Task: estimate the r2SCAN+rVV10 result for SnSbF (P-6m2).
Answer: density of states N(E) averaged over approximately E_F ± 0.2 eV 0.437 states/eV per atom and mean magnitude of the group velocity on the Fermi surface 7.551 10⁵ m/s

Task: estimate the DFT (PBEsol) result for Hf4PtZn (C2/m).
Answer: mean atomic volume 19.1 Å3/atom

Q: What does DFT (PBEsol) give for 4H diamond (carbon) (P6_3/mmc) (+1.6% strain applied along the [0001] axis) (remark: without LO-TO splitting)?
A: The highest optical phonon frequency at Γ is 1304 cm-1.
In experiments on unstrained C (diamond, Fd-3m), the highest zone-centre phonon is 1332 cm⁻¹ (single crystal, T2g, Raman).

Q: What does PET-OMAD-S (machine-learned potential) give for GePb3 (P-4m2) (under 2 GPa)?
A: The mean atomic volume is 34.6 Å3/atom.

Task: estimate the DFT (PBEsol) result for ferroelectric lithium niobate (R3c) (under biaxial strain of -3% in the (11-20) plane).
Answer: theoretical E_g^dir 3.498 eV
When unstrained LiNbO3 (R3c) is measured, the smallest direct gap is 4.0 eV (single crystal, 298 K, direct transition).

Task: estimate the DFT (PBEsol) result for B2 HfCo (Pm-3m) (at 12 GPa) (remark: not the ground state; doubtful).
Answer: density of states N(E) averaged over approximately E_F ± 0.2 eV 1.022 states/eV per atom, maximum atom-resolved spin moment 0.000 μ_B, orientationally averaged unscreened plasma frequency 6.544 eV and direction-averaged resistivity scaling figure of merit (ρ_0λ) 5.689 10⁻¹⁶ Ω m²

Q: What does vdW-DF-cx give for barium iron tantalate (P4/mmm) (under biaxial strain of -2% in the (001) plane) (remark: not the ground state)?
A: The net magnetic moment μ is 0.40 μB/atom.

Q: What does DFT (r2SCAN) give for zinc-blende magnesium selenide?
A: The mean atomic volume is 26.2 Å3/atom.

Task: estimate the DFT (PBE) result for K4Na4SiGe3As8 (C2).
Answer: mean atomic volume 28.9 Å3/atom

Task: estimate the MACE-MPA-0 (machine-learned potential) result for In4Ga3ScN8 (Pm).
Answer: softest optical mode frequency at q = 0 (negative if unstable) 65.73 cm-1

Q: What does r2SCAN+D3(BJ) give for Zn3S2Se (P3m1) (P3m1 atomic arrangement with 17% mixed pairs) (remark: doubtful: it includes the strain energy of another functional's geometry)?
A: The E_f is -0.96 eV/atom.

Q: What does hybrid DFT (HSE06) give for Ge2ZrSiO6 (Pmm2) (in the Ge2ZrTiO6 lattice)?
A: The theoretical E_g^dir is 3.407 eV.

Task: estimate the DFT (PBE) result for Mg7MnAs4 (P-42m) (at 3 GPa) (remark: doubtful).
Answer: net magnetic moment μ 0.16 μB/atom

Q: What does DFT (PBE) give for InAlO3 (R32)?
A: The volumetric mass density is 5.784 g/cm^3, the mean NN distance is 1.991 Å, the unit-cell edge length a is 5.238 Å, the unit-cell edge length c is 13.76 Å and the mean distance between the indium site and the 6 closest atoms is 2.204 Å.

Task: estimate the DFT (PBEsol) result for Sr2HfZrO6 (P4/mbm).
Answer: volumetric mass density 6.606 g/cm^3, mean NN distance 2.177 Å, unit-cell edge length a 5.725 Å and unit-cell edge length c 8.298 Å

Task: estimate the rSCAN result for Sc2CaHfO6 (R-3) (under 3 GPa).
Answer: directionally averaged hole effective mass (harmonic mean) 3.057 mₑ